Simulation summary

compound & space group & system & theory & remark & surface energy [J/m2] \\
\hline
(0 1 0) CuMnBiSe$_3$ surface & P2$_1$/m, monoclinic & 3.9 Å thick & MACE-MPA-0 (machine-learned potential) & not the ground state & 0.16 \\